Q: What does SevenNet-l3i5 (machine-learned potential) give for Co21Ni2Pt (space group Immm)?
A: The polycrystalline shear wave velocity is 2.747 km s⁻¹ and the Debye temperature from elastic constants is 409.1 K.

Task: estimate the r2SCAN result for neutral Pt on the Sc site in Sc2CrPt9 (space group P4/mmm) (24-atom supercell).
Answer: average outward displacement of the defect's nearest neighbors 0.004 Å and largest displacement magnitude among host-lattice atoms 0.071 Å

Q: What does PBEsol give for a substitutional Ge impurity at the Te site in chalcopyrite CuGaTe2 (1 out of 16)?
A: The substitutional energy is 1.35 eV.

Task: estimate the PBEsol result for In4GeS3 (space group I4/mmm).
Answer: volume 21.6 A^3/atom

Q: What does SevenNet-l3i5 (machine-learned potential) give for Ru2Co2CuAl5 (space group P4/mmm)?
A: The lowest zone-center optical phonon frequency (negative if imaginary) is 62.19 cm^-1.

Task: estimate the optB86b-vdW result for C substituting for Ge (site 8 of 8) in Sn3Ge8Si (space group Cm) (1 in 24) (remark: doubtful: it includes the strain energy of another functional's geometry).
Answer: substitutional energy 2.77 eV

Task: estimate the r2SCAN result for Ag2CuAl2 (space group R-3m).
Answer: volume 15.4 A^3/atom

Task: estimate the HSE06 result for a substitutional Hf impurity at the W site (site 1 of 2) in W2Ru3Ir3 (space group P-6m2) (1 out of 6).
Answer: substitutional energy -0.82 eV

Task: estimate the PET-OMat-S (machine-learned potential) result for Al substituting for Hg (site 1 of 2) in AgHg2InS4 (space group Cm) (1 in 8).
Answer: substitutional energy -1.90 eV

Task: estimate the OFR2 result for the (110) surface plane of AuAgIn (space group I4mm) (11.2 Å thick film) (remark: doubtful: it includes the strain energy of another functional's geometry).
Answer: γ_surf 0.62 J m-2

Q: What does MACE-MPA-0 (machine-learned potential) give for a neutral Pt-on-In antisite in Pt9In2Bi (space group P4/mmm) (24-atom cell, from the pure elements)?
A: The E_f is 1.68 eV.

Q: What does HSE06 give for Sc2FeIn (space group P4/mmm)?
A: The mean density of states in a window of roughly ±0.2 eV centred on EF is 0.243 states/eV per atom and the average vF is 7.621 10⁵ m/s.

Q: What does HSE06 give for a 2D sheet of Hf4S4Te3Se (remark: doubtful: it includes the strain energy of another functional's geometry)?
A: The mixing energy relative to isostructural HfSTe and HfSSe sheets is 1.653 meV/atom.

Q: What does optB88-vdW give for a substitutional W impurity at the Ta site in A15 Ta3Au (1 out of 24) (remark: doubtful: it includes the strain energy of another functional's geometry)?
A: The substitutional energy is 0.46 eV.

Q: What does HISS give for the (100) surface plane of AgCuSb (space group P4/nmm) (12.5 Å thick film)?
A: The calculated VBM–CBM gap is 0.00 eV.

Q: What does LDA give for a substitutional Sn impurity at the Al site in normal spinel NiAl2O4 (1 out of 16)?
A: The mean density of states in a window of roughly ±0.4 eV centred on EF is 0.464 states/eV per atom, the spin polarization near the Fermi level is -99.64 %, the cell spin magnetic moment is 15 μB and the largest local magnetic moment (spin contribution) is 1.545 μB.

Q: What does LDA give for the (010) surface plane of YNbN2 (space group Pnma) (4.9 Å thick film)?
A: The work function φ is 2.86 eV.

Task: estimate the r2SCAN result for Pt3AuAs8 (space group R-3).
Answer: mean density of states in a window of roughly ±0.4 eV centred on EF 0.291 states/eV per atom

Task: estimate the r2SCAN result for the (11-20) surface plane of MgPb3S4 (space group R-3m) (6.1 Å thick film).
Answer: E_vac − E_VBM 4.78 eV

Task: estimate the HSE06 result for the (110) surface plane of CsHgBrI2 (space group P2_1/m) (10.2 Å thick film).
Answer: calculated minimum vertical band gap 3.624 eV

Q: What does HSEsol give for Au4In4SnBi3 (space group Pm)?
A: The mean density of states in a window of roughly ±0.4 eV centred on EF is 0.331 states/eV per atom and the ΔE_mix vs. R-3m AuInBi and R-3m AuInSn is 4.736 meV/atom.

Q: What does r2SCAN give for a neutral O interstitial in ZnB2CrO6 (space group R-3) (40-atom cell)?
A: The cell spin magnetic moment is 8 μB and the largest local magnetic moment (spin contribution) is 1.903 μB.

Task: estimate the PBEsol result for the (101) surface of Zr5RuCo4 (space group P4/mmm) (9.3 Å film).
Answer: work function φ 3.84 eV

Task: estimate the MS1 result for a 2D sheet of WMo4S4Se6 (remark: doubtful).
Answer: conduction band minimum below the vacuum level 3.98 eV

Q: What does HSE12s give for a substitutional P impurity at the Se site (next to 1 Ga and 3 Ni) in Ni5GaSe8 (space group I-4m2) (1 out of 16)?
A: The mean density of states in a window of roughly ±0.4 eV centred on EF is 0.351 states/eV per atom.

Task: estimate the HSE06 result for the (110) surface plane of MgZrN2 (space group I4_1/amd) (7.9 Å thick film).
Answer: mean nearest-neighbour distance 2.113 Å, slab thickness between the outermost nuclei 6.159 Å and shortest interatomic distance 2.075 Å

Task: estimate the r2SCAN result for a substitutional Sn impurity at the Pb site in SrYPb6 (space group Fm-3m) (1 out of 24).
Answer: substitutional energy 0.06 eV

Task: estimate the PBEsol result for the (100) surface of Cs2PdI2Cl4 (space group I4/mmm) (16.1 Å film).
Answer: calculated VBM–CBM gap 0.70 eV

Q: What does r2SCAN give for BaCaAg2TeSF2 (space group Imm2)?
A: The electron effective mass is 0.33 m₀.

Task: estimate the SOGGA result for the (100) surface plane of MgLaSn (space group I4/mmm) (4.5 Å thick film).
Answer: work function φ 3.03 eV

Task: estimate the PET-OMat-S (machine-learned potential) result for Mo3Ni (space group Pm-3n).
Answer: formation energy 0.03 eV per atom

Task: estimate the LDA result for a neutral Sc monovacancy in ScRhZn4 (space group F-43m) (24-atom cell, chemical potentials of the pure elements).
Answer: E_f 5.13 eV